First-principles data

Mn2Pt5Ge (Pbam), (041) surface by r2SCAN → surface formation energy 1.49 J/m²
orthorhombic Al2Mg3Ge3 (210) (Pnma, #62) by r2SCAN → surface formation energy 0.69 J/m²
orthorhombic Ga2Na2GeS6 (101) (Fdd2, #43) by r2SCAN → surface formation energy 0.39 J/m²
LaCu4Ag (Cmmm), (010) surface by r2SCAN → surface formation energy 1.07 J/m²
cubic Sc2Fe3Nd3O12 (110) (Ia-3d, #230) by r2SCAN+U (remark: perhaps lowered by a distortion) → surface formation energy 2.00 J/m²
Th2Tl (I4/mcm), (112) surface by r2SCAN → surface formation energy 1.06 J/m²
triclinic CuGd3O6 (1-10) (P-1, #2) by r2SCAN → surface formation energy 0.91 J/m²
cubic Ir6La4O19 (301) (I23, #197) by r2SCAN → surface formation energy 1.44 J/m²